DFT results

When Ta2TiW3Mo10 (space group Pmmm) is calculated with MS1 (remark: doubtful: it includes the strain energy of another functional's geometry), the energy of mixing from TaW2Mo5 and TaTi2Mo5 in the P42/mmc structure is -28.62 meV/atom.